Calculations on the (111̄) facet of PdNiGe₂ (space group #11) (spin-restricted) with DFT (r2SCAN) yield an electron work function of 4.7 eV.
Calculations on PdZnF₆ (space group #148) (temperature: 300) with DFT (PBEsol) yield a PBEsol phonon thermal conductivity in the c direction at 300 K from the Boltzmann transport equation of 7.53 W/m-K.
With DFT (r2SCAN), we obtain for Cr3Si-type PtNb₃ a current spin polarization P (majority minus minority) of 0.00 %, a minimum plasma frequency over all directions of 2.72 eV, a highest Drude plasma frequency along any direction of 2.72 eV, a ρ0λ of 13.8 10⁻¹⁶ Ω m², a ρλ along the best axis of 13.8 10⁻¹⁶ Ω m² and a product of bulk resistivity and mean free path along the least favourable axis of 13.8 10⁻¹⁶ Ω m².
With AMSET without the carriers' screening of phonons (r²SCAN's bands fitted to HSE06's, with spin-orbit coupling), we obtain for Bi2Ge3O9 (space group P63/m) a POP share of the total hole scattering rate at 600 K (pure crystal) of 98 %, a p-type power factor anisotropy at 600 K (AMSET, best-axis peak over worst-axis value at the same doping) of 1.5, a doping-optimised p-type AMSET power factor along the most favourable axis at 600 K of 1.9 μW/(cm K²), a hole conductivity σp from AMSET (10¹⁹ holes/cm³, 600 K) of 2 S/cm and an AMSET carrier mobility at a p-type doping level of 10¹⁹ cm⁻³ and T = 600 K of 2 cm2/V·s.